Computed values

formula & case & theory & remark & quadrupole coupling C_Q of ¹⁷O [MHz] \\
\hline
a-InGaZnO$_{4}$ at a low density of 5.53 g/cm³ & O atom (bonded to 2 In and 1 Ga at 1.87 to 2.10 Å), defect-free, quenched sample 2 & LAK on r²SCAN geometries & such values missed their lab check; a learned potential made the glass & 3.17 \\